Simulation summary

compound	symmetry	system	functional	calculated bandgap energy [eV]	measured
SrZrZn4Sb4	P2/m, No. 10	-	revTPSS	0.00	-
BaB2SnO6	R-3	on the lattice of BaB2TiO6	HSEsol	6.12	-
Cd2HgSeTe2	P3m1, No. 156	+1.5% equibiaxial strain in (0001), other strain components zero	PBEsol0	0.93	-
InAlSb2	R3m, No. 160	pressurized to 1.5 GPa	HSE06@PBE	1.01	-
HgZnS2	P63mc, No. 186	-	PBE+D3(BJ)	0.39	-
SnSi2C3	P3m1, No. 156	ε_biax = -1% in the (0001) plane	PBE	0.39	-
MgCdW2O8	P2, No. 3	+2.4% [001] uniaxial strain	PBEsol	2.88	-
SnGe2O6	C2/c	+0.5% biaxial strain in the (001) plane	HSE06@PBE	4.03	-
ZrPtSe4	P2/c	+1% biaxial strain in the (100) plane	LDA	0.15	-
Mn2STe	Cm, No. 8	-	optB88-vdW	0.55	-
RhIrO4	Cmmm	-	LDA	0.00	-
KLiTa2O6	R3	+2% uniaxial strain along [0001]	HSE06@PBE	4.66	-
Ba2ScNbO6	P4/mmm, No. 123	-	rSCAN	0.78	-
CrGaS2Cl2	-	nanosheet	r2SCAN	0.78	-
Ru3Pt	Imm2	-	revTPSS	0.00	-
In5GaAs6	P-4m2, No. 115	-	PBEsol0	1.05	-
orthorhombic ZnSiN2	Pna21, No. 33	-	rev-vdW-DF2	3.24	-
In3NPAs	P3m1, No. 156	-	PBE+D3(BJ)	0.00	-
NbWTiVO8	Cm, No. 8	-	HSEsol	0.00	-
Nb2O5	Cmmm, No. 65	-	HSE06@PBE	3.40	Nb2O5 (amorphous): band gap = 3.4 eV
cubic BaZrO3	-	ε_biax = +0.75% in the (001) plane	PBE0	5.35	unstrained BaZrO3 (cubic perovskite, Pm-3m): band gap = 5.3 eV
BaSrTi2O6	P4/mmm, No. 123	-	PBE	1.81	Ba0.5Sr0.5TiO3 (alloy, Pm-3m): optical gap = 3.96 eV (film)
Ge3Si3N8	Pm, No. 6	ε_biax = +1.5% in the (001) plane	HSE06@PBE	4.62	-
Cs2LiLuCl6	R-3m	+2.4% uniaxial strain along [11-20]	HSE06@PBE	6.80	-
Hf3SiO8	Pmm2, No. 25	constrained to the Hf3TiO8 lattice	LDA	2.35	-
HfW3C2	P63/mmc, No. 194	ε_biax = +1% in the (0001) plane	LDA	0.00	-
Y3AlN4	R-3m, No. 166	-	HSE06	1.35	-
Li8SnO6	R-3, No. 148	ε_biax = -2% in the (10-10) plane	PBEsol	4.24	-
Ga3Te2S	P-3m1, No. 164	P-3m1-type order, 17% pairs of dissimilar atoms	r2SCAN	0.00	-
ScN	P63mc, No. 186	constrained to the GaN lattice	HSEsol	4.03	unstrained ScN (Fm-3m): band gap = 0.9 eV
Rh2O3	R-3c	+3% biaxial strain in the (0001) plane	PBEsol	0.26	unstrained Rh2O3 (I, R-3c): band gap = 1.4 eV
Pb2Zr2N3F3	Pmmm	-	LDA	0.00	-